Computed values

According to HSE06//r²SCAN+rVV10, initially bare Si(100), with buckled dimers (p(2×2)), after adsorbing 3.4 HBr per nm² (1.18 nm² cell) (remark: r2SCAN+rVV10 missed its lab check on level shifts) has a valence band edge of the slab, referenced to the vacuum level of -6.14 eV and a slab E<sub>C</sub> relative to the vacuum level of -4.31 eV.